Compound  Symmetry  Functional  (ρλ)_max (worst transport axis) [×10⁻¹⁶ Ω m²]
Hf-Ni-Ru-Zn compound HfNiRuZn  Pmmm, orthorhombic  r2SCAN meta-GGA  37.6
La-Ni-Pd-Ga compound LaNiPdGa<sub>2</sub>  P4/nmm, tetragonal  r2SCAN meta-GGA  28.1
Ti-Nb-In compound TiNb<sub>3</sub>In  C2/m, monoclinic  r2SCAN meta-GGA  21.2
palladium bismuth selenide (Pd<sub>5</sub>Bi<sub>2</sub>Se<sub>2</sub>)  C2/m, monoclinic  r2SCAN meta-GGA  48.9